Task: estimate the GGA-PBEsol result for H_i diffusion in aluminum nitride (AlN) (path: the lowest for long-range travel along one line, charge -1) (remark: not checked against measurements).
Answer: ΔP_min, lowest principal value of the transition-state elastic dipole tensor less the orientational average of the ground-state one (P > 0 for expansion) -9.6 eV, intermediate principal value of the saddle-point elastic dipole tensor relative to the orientation-averaged ground state (positive = expansive) 6.6 eV and largest principal value of the saddle-point elastic dipole tensor relative to the orientationally averaged ground-state dipole tensor (positive for lattice expansion) 6.6 eV